## Li2S3Si (space group Cmc2_1, no. 36)
DFT (r2SCAN) results
formation enthalpy: -1.21 eV atom⁻¹

## copper(I) telluride (space group C2/m, no. 12)
DFT (r2SCAN) results
formation enthalpy: -0.06 eV atom⁻¹
lab value: Cu2Te (phase not stated): formation enthalpy = -10 kcal/mol (298 K)

## BiHgSb (space group C2/m, no. 12)
r2SCAN+rVV10 results
formation enthalpy: 0.05 eV atom⁻¹

## Sn2SbS2I3 (space group Cmc21)
r2SCAN+rVV10 results
formation enthalpy: -0.42 eV atom⁻¹

## O8PdTc2 (space group P-4, no. 81)
vdW-DF3-opt2 results
formation enthalpy: -1.25 eV atom⁻¹

## GeInSe3 (space group P-31m, no. 162)
rev-vdW-DF2 results
formation enthalpy: -0.39 eV atom⁻¹

## aluminum monoxycarbide (space group I-42d, no. 122)
DFT (r2SCAN) results
formation enthalpy: -1.41 eV atom⁻¹

## Ag (space group Cmcm)
DFT (r2SCAN) results
formation enthalpy: 0.03 eV atom⁻¹

## Ca2I2O4SiSn (space group P-1, no. 2)
r2SCAN+rVV10 results
formation enthalpy: -2.49 eV atom⁻¹

## Cs5NiO4 (space group Pbca, no. 61)
r2SCAN+U results
formation enthalpy: -1.20 eV atom⁻¹

## CdCs3GaO4 (space group P2_12_12_1, no. 19)
hybrid DFT (HSE06) results
formation enthalpy: -1.45 eV atom⁻¹

## Ti4CO3 (space group Pm-3m)
DFT (r2SCAN) results
formation enthalpy: -2.21 eV atom⁻¹

## CsNa8Br (space group Amm2)
optB86b-vdW results
formation enthalpy: -0.31 eV atom⁻¹

## SSiY (space group P4/nmm, no. 129)
DFT (r2SCAN) results
formation enthalpy: -1.44 eV atom⁻¹

## Ba4Co2N4Sr (space group P2_1/c, no. 14)
DFT (r2SCAN) results
formation enthalpy: -0.60 eV atom⁻¹

## MgSc7S8 (space group Fm-3m)
DFT (r2SCAN) results
formation enthalpy: -2.02 eV atom⁻¹

## scandium pyrogermanate (space group Fd-3m, no. 227)
DFT (r2SCAN) results
formation enthalpy: -2.77 eV atom⁻¹

## TlPdF5 (space group P212121)
DFT (r2SCAN) results
formation enthalpy: -1.68 eV atom⁻¹

## BaFe2Nb2O12Pb3 (space group Aem2, no. 39)
r2SCAN+U results
formation enthalpy: -2.26 eV atom⁻¹

## HgPbSe2 (space group P3m1, no. 156)
r2SCAN+rVV10 results
formation enthalpy: -0.41 eV atom⁻¹

## MnCo4 (space group I4/mmm)
DFT (r2SCAN) results
formation enthalpy: -0.09 eV atom⁻¹

## NSSc2 (space group P6_3/mmc, no. 194)
DFT (r2SCAN) results
formation enthalpy: -2.12 eV atom⁻¹

## Cd9Cs8Te15 (space group Cm, no. 8)
r2SCAN+rVV10 results
formation enthalpy: -0.85 eV atom⁻¹

## Ga7InLi8Te16 (space group P2, no. 3)
r2SCAN+rVV10 results
formation enthalpy: -0.70 eV atom⁻¹

## BiSbSeTe2 (space group R3m, no. 160)
DFT (r2SCAN) results
formation enthalpy: -0.26 eV atom⁻¹

## B16Mg4ReRu3 (space group Pm, no. 6)
r2SCAN+rVV10 results
formation enthalpy: -0.24 eV atom⁻¹

## rutile copper(II) fluoride (space group P4_2/mnm, no. 136)
DFT (r2SCAN) results
formation enthalpy: -1.81 eV atom⁻¹
lab value: CuF2 (P21/c): formation enthalpy = -539.74 kJ/mol, or -1.8647 eV/atom (298 K)

## Cu2In9N8 (space group I-4m2, no. 119)
DFT (r2SCAN) results
formation enthalpy: -0.02 eV atom⁻¹

## Ca2Cu6Mg2Zn9 (space group R-3m, no. 166)
DFT (r2SCAN) results
formation enthalpy: -0.17 eV atom⁻¹

## Ba10Ge7O3 (space group P-6m2)
DFT (r2SCAN) results
formation enthalpy: -1.29 eV atom⁻¹

## ordered Hg0.25Zn0.75Te (space group I-42m, no. 121)
r2SCAN+rVV10 results
formation enthalpy: -0.44 eV atom⁻¹

## C6F2Rb3 (space group P-3m1, no. 164)
DFT (r2SCAN) results
formation enthalpy: -1.06 eV atom⁻¹